Task: estimate the r2SCAN result for 4H-SiC (P63mc) with Pb on 2.78% of the C sites (1.3×10²¹ cm⁻³) (periodic array of neutral dopants, site beside 4 Si (hexagonal), at the undoped r2SCAN lattice, site symmetry 3m) (remark: not checked against measurements; another form is close in energy, and other methods may prefer it).
Answer: c-axis strain εc for an unconstrained cell 1.209 %, lattice strain ε⊥c for an unconstrained cell 1.129 %, lattice strain Δa/a0 normalised by the number of dopant atoms per unit volume 8.60 Å³ and calculated Eg(strained) − Eg(unstrained) for the dopant-induced lattice strain alone -0.002 eV